When Al(C₂H₅)Cl on Al/Sc-terminated Al₃Sc(111) is calculated with rev-vdW-DF2, the adsorbate Al–Cl bond length is 2.29 Å.
When Al(CH3)3Cl adsorbed on Ru(0001) is calculated with rev-vdW-DF2 (remark: a bond is so stretched that an adsorbate may be little more than its pieces; some starts fell apart, so it may be short-lived), the adsorbate Al–Cl bond length is 2.30 Å.